Computed values

Calculations on the etch step (*O)SiF3 + HF(g) + HF(g) → *OH + HF(g) + SiF4(g) (HF breaking the last Si-O back bond, with a second HF as the proton's relay; once the site has reacted with 2 HF) on α-cristobalite SiO2(101) with 4.9 F per nm² (1.63 nm² cell) with transition-state theory on HSE06-D3(BJ)//r²SCAN+rVV10 with a CCSD(T) cluster correction (remark: r2SCAN+rVV10 missed its lab check on barriers; a lower adsorbed state, with the proton already passed, may exist) yield a log₁₀[k(25 °C)/s⁻¹] for reaction from the adsorbed complex of -12.7, a log₁₀[k(250 °C)/s⁻¹] for reaction from the adsorbed complex of -2.2 and a log₁₀[k(600 °C)/s⁻¹] for reaction from the adsorbed complex of 3.3. Calculations on F⁺ fragment ion production via e⁻ + CF2BrCF2Br → CF2BrCFBr + F⁺ + 2e⁻ in the gas phase (parent molecule: 1,2-dibromotetrafluoroethane) with ωB97M-V//ωB97X-D3(BJ) yield a 0 K thermochemical threshold energy of 22.35 eV. With r²SCAN+rVV10, we obtain for a bilayer of WSSe (Se-W-S from the bottom) on WSSe (S-W-Se from the bottom) midway between AbA BcB and AbA CaC stacking (site order bottom to top, uppercase = anion, symmetric double-gate doping, T_el = 300 K, fixed ions) (remark: not checked against measurements) an electronic free energy with respect to AbA BcB stacking under hole doping of 3×10¹³ cm⁻² of 13.00 meV per unit cell, an electronic free energy with respect to AbA BcB stacking under hole doping of 1×10¹³ cm⁻² of 12.84 meV per unit cell, an electronic free energy with respect to AbA BcB stacking under hole doping of 0.3×10¹³ cm⁻² of 12.73 meV per unit cell, an electronic free energy relative to AbA BcB stacking with no carriers of 12.68 meV per unit cell, an electronic free-energy difference ΔF from the AbA BcB configuration at 0.3×10¹³ electrons/cm² of 12.67 meV per unit cell and an electronic free-energy difference ΔF from the AbA BcB configuration at 1×10¹³ electrons/cm² of 12.64 meV per unit cell. Calculations on a pair of neutral Ne and Cs atoms in vacuum (lowest state found, E(AB) − E(A) − E(B)) with scalar-relativistic ωB97M-V (remark: not checked against measurements) yield a V(r = 0.2 Å) of 9725.3 eV, a V(r = 0.25 Å) of 5994.3 eV, a V(r = 0.3 Å) of 3982.8 eV, a V(r = 0.4 Å) of 1976.9 eV, a V(r = 0.45 Å) of 1430.5 eV and a V(r = 0.5 Å) of 1059.2 eV. Calculations on the gas-phase reaction In(NH2)⁺ → In + NH2⁺ with ωB97M-V//ωB97X-D3(BJ) (remark: not checked against measurements) yield an energy of dissociation at 0 K of 6.24 eV. Calculations on the surface reaction SiCl4(ads) → SiCl3(ads) + Cl(ads) on Ni/Si-terminated NiSi(111) with 2.6 Si adatoms per nm² (periodic surface cell of 1.16 square nanometres) with RPBE//rev-vdW-DF2 (remark: it binds differently on the clean surface) yield a transition-state energy relative to that on the clean surface, both referenced to the gas phase of 0.06 eV. Calculations on the reaction Si-OH + HCl → Si-Cl + H2O of one molecule with one Si-OH bond in SiO2 glass with six Si atoms per OH group (represented by Si36O75H6) (at one 1.62 Å bond picked as typical, with the attacked Si bonded to 4 O, and the leaving O to 1 H and 1 Si at an angle of 115° to the bond, before the molecule comes) with r²SCAN+rVV10 (remark: the glass is a bond-switching model) yield a net charge on the attacked Si by Bader partitioning of 3.26 e and an atoms-in-molecules (AIM) net charge of the leaving oxygen of -1.46 e. With r²SCAN-D4//PBE0-D3(BJ), we obtain for the gas-phase reaction Ca(OMe)2 → Ca(OMe) + OMe (remark: not checked against measurements) a bond strength as the dissociation enthalpy at T = 298 K of 378.4 kJ/mol. With rev-vdW-DF2//r²SCAN+rVV10, we obtain for the reaction Hf(C2H5)2* + 2 Cl* → Hf vacancy + HfCl2(C2H5)2(g) at a top Hf atom (originally bonded to 4 O and 3 Cl) on chlorinated monoclinic HfO2(-111), with 9.2 Cl per nm² (1.31 nm² cell) (remark: not checked against measurements; includes the strain of a crowded layer; may include a rearrangement of the surface) a ΔE_des of the etch product of 1.38 eV. Calculations on an ordered monolayer of the carboxylic acid C11H5F17O2 (R-COOH → RCOO* + ½ H2, R = 1H,1H,2H,2H-perfluorodecyl) on unmodified ruthenium (0001) (3.17 molecules per square nanometre, with 2 in the computational cell) with optB88-vdW on rev-vdW-DF2 geometries (remark: not checked against measurements; noisy by about 0.05 eV) yield a work function of the bare surface of 5.32 eV. With r²SCAN+rVV10, we obtain for the reaction Si-O + NH3 → Si-NH2 + H-O of one molecule with one Si-O bond in amorphous porous organosilicate (SiCOH) with a 2:3 molar ratio of methyl groups to silicon (Si27C18O45H54 structural model) (scission of a representative 1.62 Å bond, with 3 O and 1 C around the attacked silicon and 2 Si subtending 141° at the leaving oxygen) (remark: this method missed its lab check on reaction energies; the glass is a bond-switching model) an E(product) − E(empty glass) − E(free molecule) of 0.59 eV. With B2GP-PLYP-D3(BJ)//ωB97X-D3(BJ), we obtain for the gas-phase dissociation HfCl2(NH2) → HfCl2 + NH2 (remark: not checked against measurements; spin-contaminated) a bond strength (BDE, 0 K) of 4.57 eV. Calculations on the F-43m InP host with cadmium incorporated at 1.56% of the indium lattice positions (3.1×10²⁰ cm⁻³) (without spin-orbit coupling, r2SCAN+rVV10 cell size and shape kept as before doping, periodically spaced neutral dopants) with TASK on r²SCAN geometries (remark: the same calculation in HSE06 missed its lab check) yield a calculated shift in band-gap energy when the undoped host is given as many holes, balanced by a uniform negative background charge of 0.007 eV, an increase in the optical gap ΔE_g,opt (undoped host, equal hole density in jellium) of 0.220 eV, an optical effective mass for the same hole doping modelled by a uniform neutralising background instead of dopants of 0.488 m0 and an unscreened plasma frequency ħω_p (undoped host, same hole density, compensating jellium) of 0.931 eV. With RPBE//r²SCAN+rVV10, we obtain for the reaction Cu* + 2 Cl* + THF(g) → Cu vacancy + CuCl2(THF)(g) at a top Cu atom (originally bonded to 4 Cl) on (001) facet of CuCl2 (in-plane supercell area: 1.67 nm2) (remark: not checked against measurements; a lower magnetic state may exist; its electronic state is in doubt) an overall reaction energy per removed atom of 0.91 eV. With r²SCAN, we obtain for diffusion of the interstitial O along the Σ9 (221)[1-10] symmetric tilt grain boundary in CsCl-type NiAl (remark: not checked against measurements) an E_segr vs the same defect in bulk NiAl (<0 = bound) of -2.00 eV. With GGA-PBEsol, we obtain for Mg-Ti co-doped wurtzite AlN with 4.17% Mg and 4.17% Ti on the cation sites (zero stress, single Al44Mg2Ti2N48 SQS, lowest-energy unconstrained switching path found, 48 f.u. reversed) (remark: not checked against measurements) a transition-state energy for polarization switching, relative to the initial polar state of 85.9 meV per formula unit. With scalar-relativistic ωB97M-V, we obtain for an isolated pair of neutral F and Cs atoms (lowest electronic state found, head-on collision, by centre-of-mass energy) (remark: not checked against measurements) a r_min at 1000 eV of 0.493 angstrom and a r_min at 3000 eV of 0.3253 angstrom. In experiments on HfH2 (I4/mmm), the formation enthalpy is -133 kJ/mol, or -0.459 eV/atom (298 K). Calculations on epsilon-HfH2 (I4/mmm) with r²SCAN+rVV10//rev-vdW-DF2 (remark: not checked against measurements) yield an enthalpy of formation of -0.56 eV per atom. With RPBE//rev-vdW-DF2, we obtain for the reaction SiOCH(CH2N(CH3)2)(CH3)* → dmap* + Si* on Cu(111) (dmap: 1-dimethylamino-2-propoxide) (remark: not checked against measurements) a Δ_rE for separately adsorbed species of 1.16 eV. Calculations on t-phase ZrO2 (space group P42/nmc) with 6.25 cation% Ti (in-plane cell vectors of the polar phase's (111) plane scaled by -1% biaxial strain, own orientation of lowest energy, one special quasi-random Zr30Ti2O64 cell) with r²SCAN+rVV10 yield an ECN of Ti of 4.3, a d_mean(Ti), bond length of 1.891 angstrom, an ECN of Zr of 6.5, a d_mean(Zr), bond length of 2.144 angstrom, an ECN of O of 3.2 and a d_mean(O), bond length of 2.125 angstrom. Calculations on an aluminum-site vacancy (VAl) in α-aluminum(III) oxide (charge 0, spin 3/2, about C3 symmetry, nucleus: O with 3 Al at 1.87 to 1.94 Å, with the most spin, mean of 3 alike) with HSE (remark: the ground state is unsure) yield a ¹⁷O A_iso of -16.2 MHz, an A_dip(¹⁷O) (A∥ = A_iso + 2A_dip) of -40.6 MHz, a nuclear quadrupole coupling constant of ¹⁷O of -13.1 MHz, an EFG asymmetry parameter η of 0.22, an integrated spin magnetization in the atom's Voronoi volume of 0.783 electrons and a spin-up minus spin-down s occupation in the atom's PAW sphere of 0.012 electrons. With r²SCAN+rVV10//rev-vdW-DF2, we obtain for the reaction Ti(cyclo[CCHCHCHCH])(CH3)2(Cp)* → Ti(CH3)2(Cp)* + cyclo[CCHCHCHCH]* on Al-terminated Al3Ti(110) (remark: the same calculation in rev-vdW-DF2 missed its lab check; the barrier may be too low, as DFT didn't follow the whole path) a forward activation barrier from the adsorbed reactant of 1.03 eV. With r²SCAN, we obtain for polar orthorhombic (Pca21) HfO2 with Ba on 3.12% of the cation sites and compensating vacancies on 1.56% of the O sites (Hf31BaO63 SQS (one configuration), (111) film strained biaxially by -1%, collective polarization reversal with role reversal of polar and spacer layers) (remark: not checked against measurements; the saddle didn't fully converge) a transition-state energy for polarization switching, relative to the initial polar state of 71.5 meV per formula unit. With harmonic transition-state theory on optB88-vdW//rev-vdW-DF2, we obtain for the reaction (CH3)3CNH* → (CH3)3CN* + H* on Si-terminated tetragonal MoSi2(112) (remark: the same calculation in rev-vdW-DF2 missed its lab check on barriers) a log10(k_f/s⁻¹) at 200 °C of -1.6, a log10(k_f/s⁻¹) at 300 °C of 0.8, a log10(k_f/s⁻¹) at 400 °C of 2.6 and a log10 of the reverse rate coefficient in s⁻¹ per surface site at 300 °C, for unit coverages of the reacting species of -1.2.